{"formula": "rhombohedral CdZnSe₂", "sg": "R3m, no. 160", "case": "neutral missing selenium atom (v_Se) (next to 3 Cd and 1 Zn), in-plane biaxial strain of +2%, (0001) orientation (pseudocubic {111}), 28-atom simulation cell, elemental phases as reference", "xc": "PBE+D3(BJ)", "defect formation enthalpy ΔHf [eV]": 2.19}
{"formula": "BaCuTeF", "sg": "P4/nmm", "case": "(100) surface, 8.6 Å film", "xc": "MS2", "electron affinity χ [eV]": 1.81}